Simulation summary

Compound	Symmetry	System	Theory	Remark	Result
the reaction MoOI2* → MoOI* + I* on Si-terminated Mo3Si(110)	-	-	RPBE//rev-vdW-DF2	this method puts whole depositions too far uphill	reaction energy E_rxn, non-interacting separate adsorbates 0.11 eV
GaMe3 adsorbed on fluorinated bixbyite In2O3(111), with 10.1 F per nm²	-	coverage 0.56 per nm², intact	HSE06-D3//r2SCAN+rVV10	not checked against measurements; one of several forms of this termination; at best metastable, as a reacted form is lower in r2SCAN+rVV10; a bond of the surface opens	adsorption energy, defined as E(adsorbate/surface) − E(surface) − E(free adsorbate) -1.18 eV
a-InGaZnO4 at a low density of 4.75 g/cm³	-	O atom (bonded to 2 In and 2 Zn; 3.93 Å from the defect) at interstitial H (charge +1; as a hydroxyl; nearest metals Zn at 2.5 Å, Ga at 2.6 Å, Zn at 2.6 Å, In at 2.6 Å and In at 2.8 Å)	r2SCAN	such values missed their lab check; a learned potential made the glass	C_Q(¹⁷O) 3.03 MHz; quadrupole asymmetry parameter η 0.53
amorphous silicon oxycarbide with 9% C and no H (modelled as Si42C10O64)	-	reaction Si-O + HCl → Si-Cl + H-O of one molecule with one Si-O bond, at one 1.7 Å bond picked for a low transition state, with the attacked Si bonded to 3 O and 1 C, and the leaving O to 2 Si at an angle of 125° to the bond	rev-vdW-DF2 on r2SCAN+rVV10 geometries	not checked against measurements; the glass is a bond-switching model	energy of the pre-reaction complex relative to the gas-phase molecule and the bare glass -0.47 eV
monoclinic HfO2(-111) hydroxylated to 2.3 bridged and 2.3 terminal OH groups/nm²	-	C atom (bonded to 3 F and C) of intact adsorbed CF3COOH, 0.76 nm⁻² coverage	r2SCAN on r2SCAN+rVV10 geometries	at best metastable, as a reacted form is lower; a bond of the surface opens	Bader charge on C in the ground state 1.86 e; q_Bader(C) with the core hole (hole charge included) 0.93 e; ΔN_Bader of the adsorbate (core-hole state minus ground state, overestimates charge transfer) 0.23
a single Ir adatom on bare NiSi(010), in the setting Pnma, whose b is the shortest axis	-	-	rev-vdW-DF2	the same calculation in r2SCAN+rVV10 missed its lab check on barriers; the adatom is metastable, as it's lower once it enters or rearranges the surface; probably depends on the cell's size; the thin slab distorts; the surface is metastable, as it has a lower form	lowest hopping diffusion barrier 1.615 eV; second-lowest directional hopping barrier for surface diffusion 2.832 eV
tetragonal Hf0.5Zr0.5O2 in P42/nmc with Sn at 6.25% of the cation sites and uncompensated O vacancies at 3.12% of the O sites	-	relaxed lattice parameters and positions (zero stress), one Hf15Zr15Sn2O62 SQS, no configurational averaging	r2SCAN	not checked against measurements	shortest lattice parameter of the pseudocubic cell 5.086 Å; middle pseudocubic lattice parameter 5.093 Å; pseudocubic long-axis length 5.223 Å
amorphous MoO3 surface bearing 4.1 OH groups per square nanometer, a model of the native oxide on Mo metal	-	(benzene)(1,3-cyclohexadiene)ruthenium adsorbed, lateral cell area 1.46 nm², under 10 Pa of gas	transition-state theory on optB88-vdW//r2SCAN+rVV10	not checked against measurements; one patch of a glass that a learned potential made	lg θeq for molecular adsorption at 250 °C, with no reactions considered 0.0
polar o-phase (Pca21) Hf0.5Zr0.5O2 (101) film with 6 layers of metal ions and vacuum on both sides	-	[001] polar axis, Hf and Zr on alternating atomic planes, adsorption of 3 H2O per face plus transfer of 1 H⁺ from the positive to the negative face in each 37 Å² cell	HSE06 on r2SCAN+rVV10 geometries	not checked against measurements; sensitive to the arrangement of H	vacuum-level shift on going from the negatively to the positively polarised face 1.40 eV; change in ionization potential relative to the bare film (from the bulk VBM, averaged over both surfaces) -0.83 eV
Ga4LuNi	Cmcm, no. 63	r2SCAN-relaxed structure, a < c < b	r2SCAN + spin-orbit coupling + Boltzmann transport with a constant mean free path	not checked against measurements	Δρ⊥/ρ0 (orbital, averaged over three axes, Bλ = 100 T·nm) 3.1 %; Δρ⊥/ρ0 (orbital, averaged over three axes, Bλ = 1000 T·nm) 59 %; longitudinal Lorentz-force magnetoresistance Δρ/ρ0 (three-axis mean, B × mean free path = 100 T nm) 1.5 %; longitudinal Lorentz-force magnetoresistance Δρ/ρ0 (three-axis mean, B × mean free path = 1000 T nm) 24 %
(101) surface of α-cristobalite SiO2 with a single-silanol density of 4.9 nm⁻²	-	C atom (in C8H21HfO4; bonded to 2 H, O and C; C-O 1.45 Å, C-C 1.51 Å) of reacted Hf(OEt)4 (turned into C8H21HfO4 (with H from the slab, on O)), 0.61 nm⁻² coverage	r2SCAN ΔSCF on r2SCAN+rVV10 geometries	not checked against measurements; other products may be lower	core-level C 1s binding-energy shift (relative to C bonded to 2 H, O and C in gaseous Hf(OEt)4) 0.21 eV; initial-state part of the C 1s shift (relative to C bonded to 2 H, O and C in gaseous Hf(OEt)4) 0.76 eV; final-state (screening) part of the C 1s shift (relative to C bonded to 2 H, O and C in gaseous Hf(OEt)4) -0.55 eV
clean Si(001)-2×1 terminated by a monolayer of Ge	-	neutral C atom on Si's site, 2.36 nm² supercell	r2SCAN+rVV10	-	average carbon–host bond length (carbon in the second atomic layer) 2.02 Å; mean length of the C atom's bonds to the host (in the third atomic layer (between the dimer rows)) 2.00 Å; mean length of the C atom's bonds to the host (in the third atomic layer (under a dimer row)) 1.96 Å; mean length of the C atom's bonds to the host (in the fourth atomic layer (between the dimer rows)) 2.01 Å; mean length of the C atom's bonds to the host (in the fourth atomic layer (under a dimer row)) 1.98 Å; mean distance from carbon in the sixth atomic layer to its bonded host neighbours 2.01 Å
N2 adsorbed on fluorinated wurtzite ZnO(10-10), with 11.9 F per nm²	-	coverage 0.75 per nm², intact	r2SCAN+rVV10	the surface is metastable, as it has a lower form	d_min(N_ads···Zn_surf), nonbonded 2.84 Å; largest Δr(N–N) upon adsorption 0.000 Å
Ga2Cl6 adsorbed on hydroxylated α-Al2O3(0001) with 15.3 × 10¹⁴ bridging OH per cm²	-	coverage 0.73 per nm², reacted: split into 2 × GaCl3 (on O), 2 Ga-Cl bonds opened	RPBE-D3//r2SCAN+rVV10	not checked against measurements; other products may be lower	reactive adsorption energy from the gas (negative if exothermic) -2.55 eV
dissociation of adsorbed SiH into adsorbed H and Si on Ru(0001) with 11.8 preadsorbed O atoms per nm²	-	supercell area of 1.02 nm²	rev-vdW-DF2	this method missed its lab check on clean surfaces' barriers; the barrier may be too high, as the path starts above the reactants' lowest state	barrier height from the adsorbed reactant to the transition state 0.61 eV; ETS − E(separately adsorbed products) 0.22 eV; ΔΔE_TS (covered − clean, each vs. gas phase) 1.50 eV
a-In–Ga–Zn–O with cation ratio In:Ga:Zn = 2:2:1	-	Ga atom (bonded to 4 O; 2.59 Å from the defect) at interstitial H (charge +1; as a hydroxyl; nearest metals Ga at 2.3 Å, Ga at 2.4 Å, Ga at 2.6 Å, Zn at 2.7 Å and In at 2.7 Å)	r2SCAN	such values missed their lab check; a learned potential made the glass	C_Q (e²qQ/h) of ⁷¹Ga -14.9 MHz; quadrupole asymmetry parameter η 0.63
gaseous MoCp2Me	-	name: bis(cyclopentadienyl)(methyl)molybdenum	ωB97M-V//ωB97X-D3(BJ)	not checked against measurements	first vertical ionization energy 5.95 eV; EA_vert 0.42 eV; adiabatic electron affinity 0.65 eV; anion vertical detachment energy 0.80 eV
InP	-	B on the In site (B_In), neutral, defect concentration 1 × 10²⁰ cm⁻³	r2SCAN + T-matrix and Boltzmann transport	this method missed its lab check	LTC at 300 K with a 20 nm boundary MFP 3.56 W m⁻¹ K⁻¹; LTC at 300 K with a 100 nm boundary MFP 7.55 W m⁻¹ K⁻¹; LTC at 300 K with a 1000 nm boundary MFP 15.2 W m⁻¹ K⁻¹
(010) surface of fluorinated β-Ga2O3, 11.6 F atoms/nm²	-	reaction Ga* + 3 F* + Sn(acac)2(g) → Ga vacancy + GaF2(acac)(g) + SnF(acac)(g) at a top Ga atom (originally bonded to 3 F and 2 O), 1.37 nm² supercell	RPBE//r2SCAN+rVV10	r2SCAN+rVV10 missed its lab check on which materials etch; the surface is metastable, as it has a lower form	ΔE_overall per atom removed 0.91 eV
bare W(110) slab	-	isopropoxodimethylaluminium adsorbed on a full inhibitor layer of butanethiol (bound by BuSH → C4H9* + S* + ½ H2; 2.7 per nm²), less one molecule per cell,, surface cell area 1.48 nm²	transition-state theory on optB88-vdW//r2SCAN+rVV10	not checked against measurements; with estimated vibrations	molecular desorption activation energy from the local Arrhenius slope at 250 °C 2.16 eV; log10 of the molecular desorption rate constant in s⁻¹ at 150 °C -5.8; log10 of the molecular desorption rate constant in s⁻¹ at 250 °C -0.9; log10 of the molecular desorption rate constant in s⁻¹ at 350 °C 2.4
reaction in which aqueous F⁻ cleaves the Si-Cl bond of SiCl3-Cl	-	3 extra explicit H2O, [etchant] = 1 M, associative pathway	ωB97M-V/C-PCM//B3LYP-D4	this method missed its lab check	ΔG(separated reactants → reactant complex) at 25 °C 41.7 kJ/mol; G(adduct intermediate) − G(separated reactants) at 25 °C -42.7 kJ/mol; ΔG(isolated reactants → transition state 2) for cleavage of the Si–Cl bond at 25 °C -31.1 kJ/mol; G(product complex) − G(separated reactants) at 25 °C -85.1 kJ/mol
AlEt3 adsorbed on bare Co(0001)	-	undissociated, 1.19 molecules/nm²	r2SCAN+rVV10	partly dissociated, with a bond stretched by over 18%; at best metastable, as a reacted form is lower in r2SCAN+rVV10	shortest interfacial Al-Co bond, adsorbate Al to substrate Co 2.45 Å; shortest interfacial C-Co bond, adsorbate C to substrate Co 2.12 Å; shortest interfacial H-Co bond, adsorbate H to substrate Co 1.86 Å; largest adsorption-induced change in Al-C bond length 0.518 Å; largest adsorption-induced change in C-H bond length 0.039 Å
the reaction MoH2Cp2* + H* → MoHCp2* + H2* on Mo(111)	-	-	RPBE//rev-vdW-DF2	this method puts whole depositions too far uphill	reaction energy E_rxn, non-interacting separate adsorbates -0.70 eV
amorphous indium gallium oxide with an atomic In:Ga ratio of 3:1	-	O atom (bonded to 3 In; 2.87 Å from the defect) at interstitial H (charge +1; as a hydroxyl; nearest metals In at 2.5 Å, In at 2.7 Å, In at 2.7 Å, In at 2.9 Å and In at 3.0 Å)	HSE06 on r2SCAN geometries	such values missed their lab check; a learned potential made the glass; includes a lasting rearrangement of the glass	C_Q(¹⁷O) 5.90 MHz
aqueous [MoOF(OH)2(H2O)2]	-	octahedral, doublet	ωB97M-V/SMD//B3LYP-D4 with 12 explicit outer waters	-	total IAO charge of the explicit outer hydration shell 0.17 e
the aqueous oxidation of the Si-Si bond of SiH(SiH3)2-SiH3 (a cluster model of silicon) by H2O2 with HCl	-	3 further explicit waters, etchant at 1 mol/L, its parts already together, one-step oxidation	PBE0-D3(BJ)/SMD//B3LYP-D4	this method missed its lab check	ΔG(separated reactants → reactant complex) at 25 °C 32.0 kJ/mol; Gibbs energy of the transition state relative to the separated reactants (2 Si-O bonds form, Si-Si breaks, O-O breaks and H transfer, 25 °C) 127.9 kJ/mol; G(product complex) − G(separated reactants) at 25 °C -432.4 kJ/mol
Rh(CO)3⁺ + F + 2e⁻ channel in electron ionization of gaseous RhF(CO)3	-	-	B2GP-PLYP-D3(BJ)//ωB97X-D3(BJ)	not checked against measurements	thermochemical threshold at 0 K 11.81 eV
gaseous ScOBr⁺	-	doublet, cation of: bromooxoscandium	ωB97X-D3(BJ)	-	Sc–O distance 1.676 Å; Sc–Br distance 2.476 Å; angle between the Sc–Br and Sc–O bonds 73 deg
bare TiN(100) against amorphous SiO2 terminated by 4.1 OH per nm²	-	initial uptake of (2,4-dimethylpentadienyl)(ethylcyclopentadienyl)ruthenium after the inhibitor aniline (100 Pa; a full layer wherever it stays), 10 Pa precursor partial pressure	transition-state theory on r2SCAN+rVV10 (no better than guessing on published processes)	this method missed its lab check on sticking probabilities; first steps on ideal surfaces, not a film's selectivity; one patch of a glass that a learned potential made; the limits are for a further step that takes 1 s or no time; the slab has a lower form; this approach missed its lab check on selectivity; uptake on SiO2 is rough; uptake on TiN(100) is rough	log₁₀ of uptake rate on TiN(100) over SiO2 (lower limit, 150 °C) -64.3; upper estimate of the log10 relative uptake rate, TiN (100) versus SiO2, at 150 °C -56.6
subsurface O interstitial in CoAl(110) (Al/Co termination)	-	1.5 O/nm², most stable site at a depth of 2.15–4.3 Å	rev-vdW-DF2	-	height of O relative to the top atomic plane of the clean surface -2.27 Å; O–Co nearest-neighbour distance 1.83 Å; O–Al nearest-neighbour distance 1.89 Å; O Bader charge -1.58 e
gaseous Sn(vinyl)2	-	name: divinyltin	ωB97M-V without VV10//ωB97X-D3(BJ)	not checked against measurements	mean static electronic polarizability volume α′ 14.8 Å3
CH3I(ads) → CH3(ads) + I(ads) on the Ni(111) surface	-	-	RPBE//rev-vdW-DF2	-	barrier height from the adsorbed reactant to the transition state 0.66 eV; transition-state energy referenced to the vapour-phase reactant 0.50 eV